Computed values

GeSbTe3, isolated sheet by HISS (remark: doubtful) → work function Φ 5.16 eV
monoclinic Ga2In2P3As (Cm), (010)-oriented surface, film 8.1 angstroms in thickness by PBEsol → valence band maximum below the vacuum level 5.36 eV
monoclinic Ni4Co (C2/m) by PBEsol → theoretical bandgap 0.00 eV
monoclinic In2PAs (Cm), (010)-oriented surface, film 10.6 angstroms in thickness by HSE06 → theoretical bandgap 1.51 eV
K3Ta2PbO9 (P-3m1), neutral K vacancy (site 1 of 2), 30-atom cell, from the pure elements by HSE06 (remark: doubtful: it includes the strain energy of another functional's geometry) → formation enthalpy 5.63 eV
Nb3W4 (R-3m), (10-11) surface, 7.7 Å film by mBEEF → DOS within ~0.2 eV of EF 0.863 states/eV per atom
monoclinic Ni4PtFe2 (Cm), (010)-oriented surface, film 6.4 angstroms in thickness by r2SCAN+rVV10 → net magnetization 1.39 μB/atom
tetragonal InIr2Ti (I4/mmm) by PET-OMat-S (machine-learned potential) → ΔEf -0.55 eV per atom
orthorhombic PtIr3Zr2Si4 (C222), Hf atom occupying a Zr lattice site (Hf_Zr), 1 out of 6 by HSE06 → substitutional energy 0.41 eV
monoclinic B4PAs2Sb (Cm), (010)-oriented surface, film 8.5 angstroms in thickness by EV93 → theoretical bandgap 0.51 eV
tetragonal Sc4SiPS2 (I-4m2), (100)-oriented surface, film 10.5 angstroms in thickness by PBEsol → surface energy per unit area 0.81 J/m^2
monoclinic Ni5O8 (C2/m), neutral O vacancy defect (Vac_O) (site 1 of 3), periodic cell with 26 atoms by PBEsol (remark: not the ground state; doubtful: the moment doesn't fit the electron count, so bands are partly filled on this k-mesh) → DOS within ~0.4 eV of EF 0.563 states/eV per atom, spin polarisation near the Fermi level -2.34 %, net μ_spin per cell 3.829 μB, maximum site-projected spin moment 1.204 μB